Simulation summary

Crystal, Symmetry, Method, Estimated energy separation from the Ce³⁺ 5d state to the conduction band minimum [eV]
gadolinium lutetium oxide (GdLuO₃), #62, "r2SCAN+U, at the ground state's structure", 0.41
calcium aluminum selenide (CaAl₂Se₄), #70, "r2SCAN+U, at the ground state's structure", 1.42
gadolinium gallium oxide (Gd₃GaO₆), #36, "PBEsol, at the ground state's structure", -0.16
NaY(PO₄)F, #12, "r2SCAN+U, at the ground state's structure", 1.06
norsethite BaMg(CO₃)₂, #167, "r2SCAN+U, at the ground state's structure", 1.69
sodium gadolinium oxide (NaGdO₂), #141, "r2SCAN+U, at the ground state's structure", -0.09
SrAl2Se4, Cccm, "PBEsol, at the ground state's structure", 1.34
BaSrSiS4, P21/m, "PBEsol, at the ground state's structure", 0.79
lanthanum aluminum oxide (La₄Al₆O₁₅), #15, "r2SCAN+U, at the ground state's structure", 0.32
BaBeSiO₄, #8, "r2SCAN+U, at the ground state's structure", 1.39
Ca₂AlO₃Br, #129, "PBEsol, at the ground state's structure", 1.09
yttrium sulfide (YS₂), #12, "PBEsol, at the ground state's structure", 0.08
Ba₂Mg(BO₃)₂, #166, "r2SCAN+U, at the ground state's structure", 1.54
N-melilite (Y₂Si₃O₃N₄), -, "r2SCAN+U, at the ground state's structure", 0.49
double perovskite Sr₂YSbO₆, -, "r2SCAN+U, at the ground state's structure", 0.07
CsGdMgS3, Cmcm, "r2SCAN+U, at the ground state's structure", 0.18